First-principles data

trigonal InAl₂As₃ in P3m1 by GW (G₀W₀@PBE) -> calculated band gap 1.57 eV
tetragonal RhPd in P4/mmm, -3.6% [110] uniaxial strain, lateral dimensions fixed by PBEsol -> calculated band gap 0.00 eV
trigonal Ga₂AlP₂Sb in P3m1 by B3LYP -> calculated band gap 0.70 eV
trigonal AgInSSe in P3m1, in the unit cell of AuInSSe by LDA -> mean Fermi velocity 2.922 10⁵ m/s
cubic Au₂S in Pn3̄m by GW (G₀W₀@PBE) -> calculated band gap 2.91 eV
orthorhombic WMoN₂ in Pmm2, (100)-plane biaxial strain: -2% by LDA (VWN) -> calculated band gap 0.00 eV
trigonal KAgB₂H₈ in P3m1 by PET-MAD-S 1.6 (machine-learned potential) -> lowest optical phonon at the zone centre (negative if imaginary) -556.1 cm⁻¹
trigonal In₂GaAs₂Sb in P3̄m1, (0001)-plane biaxial strain: -0.8% by MACE-MPA-0 (machine-learned potential) -> lowest optical phonon at the zone centre (negative if imaginary) 51.59 cm⁻¹
hexagonal Pt₆Si₂Ge in P6̄ by PBEsol -> density 16.39 g/cm³, mean distance to the nearest neighbour 2.457 Å, lattice constant a 6.547 Å, lattice constant c 3.546 Å, mean distance from the Pt site to its first shell of neighbours 2.689 Å
Ga3AlP3Sb in Amm2 by PET-MAD-S 1.6 (machine-learned potential) -> volume 22.4 Å³/atom
tetragonal MnFe₂Co₉ in P4/mmm by PBE -> volume 11.2 Å³/atom
rhombohedral Hf₅C₄N in R3̄m by r2SCAN+rVV10 -> density of states within about 0.2 eV of the Fermi level 0.136 states/eV per atom
cubic TiCo in Pm3̄m, (001)-plane biaxial strain: -1.5% by LDA (remark: not the ground state) -> mean Fermi velocity 3.190 10⁵ m/s, largest spin moment on one atom 0.000 μB, energy relative to the unstrained cell 2.502 meV/atom, mean in-plane stress, positive in tension -1.818 GPa
rhombohedral Sc₂GeHfO₆ in R3̄, at 3 GPa by PBE0+D3(BJ) -> calculated band gap 4.54 eV
monoclinic Ni₃Sn₄ in C2/m, [010] axis strained uniaxially by -0.5% by PBE -> density of states within about 0.2 eV of the Fermi level 0.436 states/eV per atom, energy relative to the unstrained cell 0.138 meV/atom, uniaxial stress, positive in tension -0.464 GPa
brannerite CdV₂O₆ by AM05 (remark: doubtful) -> mean electron effective mass 1.72 m_e
monoclinic PtCu₅ in C2/m by r2SCAN -> density of states within about 0.2 eV of the Fermi level 0.302 states/eV per atom
rhombohedral PbSnNCl in R3m by PBEsol -> volume 20.9 Å³/atom
BaCa2PAs in P4mm, +1.6% biaxial strain in the (100) plane by HSE06@PBE -> calculated band gap 2.19 eV
orthorhombic SnGeSi₂O₈ in Cmmm, (001)-plane biaxial strain: -1.6% by SCAN -> calculated band gap 3.03 eV
cubic BAs in F-43m by GW (G₀W₀@PBE) -> calculated band gap 1.84 eV; vs experiment: band gap 1.82 eV (zincblende)
tetragonal PaCl₄ in I4₁/amd by PBEsol -> largest spin moment on one atom 0.880 μB
monoclinic PdNi₃Si₄ in Pm, (001)-plane biaxial strain: +3% by GFN1-xTB (tight binding) (remark: doubtful: it relaxed to a cell whose proportions differ from the given one's by over 8%) -> volume 14.7 Å³/atom
AlCl₃, freestanding sheet, isotropic in-plane strain of +2% by PBEsol (remark: doubtful) -> mean electron effective mass 0.61 m_e